DFT results

RbRh(SO4)2 in C2/m by r2SCAN meta-GGA → occupation n_2p per O atom 4.9, centroid of the occupied O 2p PDOS (E_VBM = 0) -4.29 eV
LuCsP2Se7 in C2 by r2SCAN+rVV10 → occupation n_5p per Cs atom 6.0, centroid of the occupied Cs 5p PDOS (E_VBM = 0) -7.69 eV, occupation n_5d per Lu atom 1.8, occupation n_4f per Lu atom 14, centroid of the occupied Lu 4f PDOS (E_VBM = 0) -4.08 eV, occupation n_3p per P atom 2.9
ZnIr4Sc3 in R-3m by r2SCAN meta-GGA → occupation n_3d per Sc atom 1.9, mean energy of the filled scandium 3d states measured from the Fermi level -2.80 eV, occupation n_5d per Ir atom 8.2, mean energy of the filled iridium 5d states measured from the Fermi level -2.68 eV, occupation n_3d per Zn atom 10, mean energy of the filled zinc 3d states measured from the Fermi level -6.92 eV
Pb2TeO6 in P-31c by r2SCAN meta-GGA → occupation n_6s per Pb atom 1.4, centroid of the occupied Pb 6s PDOS (E_VBM = 0) -6.24 eV, occupation n_6p per Pb atom 0.8, centroid of the occupied Pb 6p PDOS (E_VBM = 0) -3.82 eV, occupation n_5s per Te atom 0.7, centroid of the occupied Te 5s PDOS (E_VBM = 0) -10.01 eV
C7H5NO4 in P-1 by r2SCAN+rVV10 → occupation n_2p per N atom 1.9, centroid of the occupied N 2p PDOS (E_VBM = 0) -7.37 eV
Bi4Au2Rh in C2/m by r2SCAN+rVV10 → occupation n_6p per Bi atom 3.1, mean energy of the filled bismuth 6p states measured from the Fermi level -3.31 eV
Sn3InZr5 in P63/mcm by r2SCAN meta-GGA → occupation n_4d per Zr atom 3.2, mean energy of the filled zirconium 4d states measured from the Fermi level -1.57 eV, occupation n_5s per In atom 1.1, mean energy of the filled indium 5s states measured from the Fermi level -6.02 eV, occupation n_5p per In atom 2.1, mean energy of the filled indium 5p states measured from the Fermi level -2.90 eV
USiSe in I4/mmm by r2SCAN meta-GGA → occupation n_6d per U atom 2.7, occupation n_5f per U atom 2.9, mean energy of the filled uranium 5f states measured from the Fermi level -0.73 eV, occupation n_3p per Si atom 2.5, mean energy of the filled silicon 3p states measured from the Fermi level -2.44 eV, occupation n_4p per Se atom 4.3